LDA+SOC predicts that Fe2As2O7 [C2/m, No. 12] has a net magnetic moment of 0.73 μB/atom.